Computed values

Crystal & Symmetry & Case & experiment & Functional & Remark & Result \\
\hline
KTi2As2H & P4/mmm & - & - & r2SCAN+rVV10 & - & atomic volume 19.6 Å3/atom \\
YAgS2 & Pnma & - & - & r2SCAN with independent particles and HSE06's gap, at 589 nm & - & double refraction at 589 nm (if that is longer than the direct-gap wavelength) 0.095; index of refraction at λ = 589 nm (if hν is below the direct bandgap) 2.61 \\
skutterudite Pt4LaGe12 & - & - & - & DFT (r2SCAN) & - & atomic volume 19.1 Å3/atom \\
MoP2 (molybdenum diphosphide) & C2/m & - & - & DFT (PBEsol) & - & phonon-limited electrical resistivity at 300 K in the lowest-resistivity direction 21.86 uOhm cm; resistivity anisotropy ρ_max/ρ_min 4.85; phonon-limited electrical resistivity at 77 K from the Ziman formula 3.47 uOhm cm; temperature coefficient of the phonon-limited resistivity at 300 K 0.41 % per K; Drude relaxation time at 300 K 16.7 fs; plasma frequency (PBEsol) 2.58 eV \\
SnAl2Sr2Si & Pmm2 & - & - & DFT (r2SCAN) & - & theoretical density 3.84 g/cm3; decomposition energy (negative if stable) 40 meV/atom; cohesive energy per atom 3.59 eV atom⁻¹; DOS at the Fermi level 0.37 per eV per atom \\
AgPtK & Imma & - & - & DFT (r2SCAN) & - & atomic volume 21.1 Å3/atom \\
Na3BP2 & R-3c & - & Na3BP2 (monoclinic, P21/c): density 1.696 g/cm³ (single crystal, X-ray density) & r2SCAN+rVV10 & - & theoretical density 1.77 g/cm3; decomposition energy (negative if stable) 22 meV/atom; cohesive energy per atom 3.25 eV atom⁻¹ \\
LiAs3O4Cl2 & P1 & - & - & r2SCAN+rVV10 & - & ΔHf -1.39 eV atom⁻¹ \\
PbICl & P4/nmm & - & - & r2SCAN+rVV10 & - & atomic volume 30.4 Å3/atom \\
AlSm2Ge2 & P4/mbm & - & - & a learned potential, Reuss's bound at 300 K, on a structure that the potential relaxed and DFT didn't & - & KR (300 K, MLIP) 71 GPa \\
BaSbO3 & R-3 & gap: HSE06, wavelength: 589, thickness: 500 & - & r2SCAN+rVV10 with independent particles and HSE06's gap, where absorption reaches 1 per μm & by direct transitions alone, 1.18 eV above the indirect gap & photon energy at α = 1 × 10⁴ cm⁻¹ 2.72 eV \\
TaSCl2 & C2/m & - & - & r2SCAN+rVV10 & - & ΔHf -1.27 eV atom⁻¹ \\